Calculated properties

With PET-OMAD-S (machine-learned potential), we obtain for InGaP2 (P3m1) (+1.2% uniaxial strain along [0001]) a cell volume per atom of 22.9 Å3/atom.